At the r2SCAN+rVV10//rev-vdW-DF2 level, atomic Si adsorbed on Si-terminated NbSi2(10-12) (remark: the same calculation in rev-vdW-DF2 missed its lab check) shows a formation energy (against SiH4(g) and H2(g)) of -0.24 eV.